DFT results

Within EV93, TlAlW2O8 (P-3m1) (remark: doubtful) is found to have a hole eff. mass (directional harmonic avg.) of 2.719 m₀.